Cd2TeSe in P-4m2, (110) surface plane
functional: r2SCAN+rVV10
surface energy per unit area: 0.47 J/m^2

Ba4Ti3O10 in Fmm2
functional: r2SCAN+rVV10
mean atomic volume: 13.8 Å³/atom

pyrochlore lutetium stannate
functional: TASK
calculated smallest vertical gap minus fundamental gap at the TASK level: 0.00 eV

Ba4Hf3O10 in I4/mmm
functional: a learned potential, quasi-harmonic to first order, on a structure that the potential relaxed and DFT didn't
average linear thermal expansion coefficient at 300 K (machine-learning potential): 6.8 ppm/K
mean αL (ML potential, 300–1000 K): 7.6 ppm/K
thermodynamic Grüneisen parameter at 300 K computed with a machine-learned interatomic potential: 1.31
αV KT (300 K, ML potential): 2.96 MPa/K
axial thermal expansivity along a at T = 300 K using a machine-learned force field: 5.9 ppm/K
coefficient of thermal expansion in the b direction at 300 K calculated with a machine learning interatomic potential: 5.9 ppm/K